Computed values

compound; symmetry; case; method; remark; result
Ga3As2Sb; P-4m2, tetragonal; neutral Sb-on-As antisite defect (site 3 of 3), 24-atom cell, from the pure elements; r2SCAN; -; formation energy 0.58 eV
artroeite (H2PbAlO2F3); -; -; HSE12+SOC; -; calculated smallest direct gap 6.074 eV
Al5InBa5; P-6m2, hexagonal; neutral Ba vacancy (5-fold site), 33-atom cell, from the pure elements; PET-OMat-S (machine-learned potential); -; formation energy 1.62 eV
Hf5Te4; I4/m; -; HSE12s; -; density of states within about 0.4 eV of the Fermi level 0.474 states/eV per atom
La5P4S; C2/m, monoclinic; B at the P position (site 1 of 2), 1 in 12; PBEsol; -; density of states within about 0.4 eV of the Fermi level 0.340 states/eV per atom
Pb2K2AsSb; P3m1, trigonal; (11-20) surface plane, 8.8 Å film; LDA; doubtful: it includes the strain energy of another functional's geometry; surface energy 0.43 J/m2
PtCaGeSi2; I4mm, tetragonal; Zn at the Ge position, 1 in 9; PBEsol; -; density of states within about 0.4 eV of the Fermi level 0.287 states/eV per atom
MoSTe; -; isolated sheet; MS-PBEl; -; electron affinity 3.97 eV
Ga2Ca2O5; Ima2, orthorhombic; Co at the Ga position (4-fold site), 25% Co; evGW0@r2SCAN; -; "calculated widest gap near the Fermi level 3.785 eV; calculated gap between filled and empty levels 3.785 eV"
Zn7CuSr2; C222, orthorhombic; Ni at the Zn position (site 4 of 5), 1 in 21; r2SCAN; -; substitution energy 0.33 eV
Al3Ga7; C2/m, monoclinic; (110) surface plane, 7.7 Å film; r2SCAN+D4; -; work function 4.48 eV
Pt2Ce; Fd-3m, cubic; La at the Ce position, 25% La; PBEsol+SOC; -; "density of states within about 0.4 eV of the Fermi level 2.117 states/eV per atom; net spin moment of the cell 1.444 μB; largest spin moment on one atom 0.497 μB; largest orbital moment on one atom, in size 0.358 μB"